First-principles data

Formula & Space group & Case & Method & Result \\
\hline
yttrium scandium gallium oxide (YScGa2O6) & P-3m1 & (10-10) biaxial strain, ε = +3% & CHGNet 0.3.0 (machine-learned potential) & energy relative to the unstrained cell 14.24 meV/atom; mean in-plane stress, positive in tension 5.998 GPa \\
HfZrO4 & P-4m2 & -1.5% biaxial strain in the (100) plane & WC & energy relative to the unstrained cell 4.985 meV/atom; mean in-plane stress, positive in tension -4.942 GPa \\
potassium iron arsenide (KFe2As2) & I4/mmm & -4.5% strain along the [110] axis, no transverse cell relaxation & MACE-MPA-0 (machine-learned potential) & energy relative to the unstrained cell 15.34 meV/atom; uniaxial stress, positive in tension -5.667 GPa \\
ordered Cd0.6Zn0.4O & R-3m & uniaxial strain ε = +2% along [0001] & GGA-PBE & energy relative to the unstrained cell 2.434 meV/atom; uniaxial stress, positive in tension 3.249 GPa \\
yttrium scandium indium nitride (YSc2In3N6) & C2/m & uniaxial strain ε = -0.8% along [010] & GGA-PBEsol & energy relative to the unstrained cell 0.722 meV/atom; uniaxial stress, positive in tension -2.189 GPa \\
K2TaNbO6 & P4/mmm & +5.4% shear strain between [001] and [100] & r²SCAN+D3(BJ)-ATM & energy relative to the unstrained cell 12.13 meV/atom; shear stress 5.697 GPa \\
As2Ga3P & Imm2 & -2.25% strain along the [001] axis, no transverse cell relaxation & GGA-PBE & energy relative to the unstrained cell 3.932 meV/atom; uniaxial stress, positive in tension -2.489 GPa \\
In2Ga3N2As3 & Imm2 & +0.5% uniaxial strain along [100] & r²SCAN+D3(BJ) & energy relative to the unstrained cell 0.176 meV/atom; uniaxial stress, positive in tension 0.624 GPa \\
zincblende TeZn & - & (001) biaxial strain, ε = +2.25% & PBE+D3 & energy relative to the unstrained cell 4.948 meV/atom; mean in-plane stress, positive in tension 1.171 GPa \\
intermetallic MnFe2 & P-3m1 & (0001) biaxial strain, ε = -2% & MEAM (force field) & energy relative to the unstrained cell 10.05 meV/atom; mean in-plane stress, positive in tension -6.949 GPa \\
indium gallium aluminum oxide (InGa2AlO6) & Cm & (001) biaxial strain, ε = -1.6% & GGA-PBEsol & energy relative to the unstrained cell 5.780 meV/atom; mean in-plane stress, positive in tension -4.828 GPa \\
hcp Cu & P63/mmc & (11-20) biaxial strain, ε = +2.4% & ADP (force field) & energy relative to the unstrained cell 8.182 meV/atom; mean in-plane stress, positive in tension 4.619 GPa \\